1. adsorbate-free Ni(111) surface, ordered monolayer of the thiol C12H26S (R-SH → RS* + ½ H2, R = dodecyl), Γ = 5.5 molecules nm⁻², 2/cell: optB88-vdW on rev-vdW-DF2 geometries (remark: not checked against measurements; uncertain by about 0.2 μB; not fully relaxed) change in spin moment of the ferromagnetic slab upon adsorption -0.3 μB per molecule